Computed values

We ran r2SCAN+D4 on PH2F3 (space group P1) and found that its mass per unit volume is 2.12 g/cm³.